Computed values

r2SCAN+rVV10 gives MoO₂Cl₂ on H-terminated Si(111), all top-layer Si dangling bonds capped by H (coverage 0.87 per nm², reacted: split into MoOCl2 (on H and Si) and O (on Si), 1 Mo-O bond opened) (remark: not checked against measurements; other products may be lower) an E_ads for reactive adsorption from the gas phase (negative if exothermic) of -0.43 eV.